DFT results

At the r2SCAN shifted to the HSE06 gap level, CuPO4 (P21/c) shows a 589 nm refractive index along an indicatrix axis inclined at 55° to a of 2.84, an index of refraction along b at a wavelength of 589 nm of 3.69 and a n (λ = 589 nm, E at 28° to c) of 4.16.

At the r2SCAN level, Mn2CoPt9 (P4/mmm) shows a N(EF) including spin-orbit coupling of 0.77 per eV per atom and a SOC-corrected cohesive energy of 5.15 eV atom⁻¹.

According to HSE06, Ba2(CN2)F2 (P-3m1) has a calculated direct band gap of 4.81 eV and a calculated Eg (with SOC) of 4.70 eV.

At the r2SCAN level, LaV2O6(IO3) (Pbcm) shows an average volume of lanthanum atoms by Bader partitioning of 17.8 Å3, an average volume of vanadium atoms by Bader partitioning of 7.2 Å3, an average volume of iodine atoms by Bader partitioning of 15.3 Å3 and an average volume of oxygen atoms by Bader partitioning of 15.7 Å3.

According to r2SCAN+rVV10, C5H7ClN2O3S (P21/c) has an E_f of -0.44 eV atom⁻¹.

According to r2SCAN, the Ba-Ni-Ga compound Ba2Ni2Ga3 (C2/m) has a shear modulus of 27.1 GPa, a Young's modulus (Y) of 70.9 GPa, a Poisson ratio (ν) of 0.31, a crystal density of 6.56 g/cm3, a K of 59.9 GPa and a Ranganathan–Ostoja-Starzewski anisotropy index of 1.7.

According to r2SCAN, the Sr-Ca-Ga-Al compound SrCaGaAl (Amm2) has a Ca NQCC (absolute value) of 0.291 MHz, a highest zero-field quadrupole resonance frequency of the Ca nuclei of 0.060 MHz, a main component Vzz of the EFG tensor at Ga of -5.15 ×10²¹ V/m², a ηQ(Ga) of 0.19, a Ga NQCC (absolute value) of 21.3 MHz and a highest zero-field quadrupole resonance frequency of the Ga nuclei of 10.7 MHz.

At the r2SCAN level, Ca3Pd3Ga8 (C2/m) shows an E_f of -0.63 eV atom⁻¹.

According to r2SCAN, ZnMnAl4Se8 (C2) has an elastic stiffness constant C44 of 34.9 GPa, an elastic stiffness constant C55 of 16.1 GPa, an elastic stiffness constant C66 of 35.1 GPa, an elastic stiffness constant C15 of -1.3 GPa, an elastic stiffness constant C25 of 0.0 GPa and an elastic stiffness constant C35 of 1.3 GPa.

According to r2SCAN, the Zr-Ag-Zn compound ZrAg4Zn5 (P4/mmm) has a DOS at the Fermi level of 0.34 per eV per atom.

According to r2SCAN, the Fe-Rh compound Fe4Rh5 (I4/mmm) has a ρ × λ (worst axis) of 12.7 ×10⁻¹⁶ Ω m² and a charge-current spin polarization Pj of 23 %.

At the r2SCAN with spin–orbit coupling level, CrMnRuGe (F-43m) shows an orbital moment of Mn for a-axis magnetisation of 0.014 Bohr magnetons and an orbital moment of Ru for a-axis magnetisation of -0.027 Bohr magnetons.

At the r2SCAN level, Sc3CuSe (scandium copper selenide) (C2/m) shows an average volume of scandium atoms by Bader partitioning of 15.4 Å3, an average volume of copper atoms by Bader partitioning of 24.6 Å3 and an average volume of selenium atoms by Bader partitioning of 28.2 Å3.

According to r2SCAN, the Ca-Cu compound CaCu2 (Imma) has a L* (CIELAB colour) of 85, a redness (a*) of -3, a colour coordinate b* of 10 and a chroma in the CIE L*a*b* colour space of 11.

At the r2SCAN+rVV10 level, Bi2O2BrCl (P4mm) shows a distance to the convex hull of 2 meV atom⁻¹, a cohesive energy of 3.66 eV atom⁻¹, a crystal density of 7.94 g/cm3 and a formation energy per atom including spin-orbit coupling of -1.239 eV atom⁻¹.

According to HSE06, C6H4F2 (P21/c) has a calculated band gap Eg of 5.01 eV.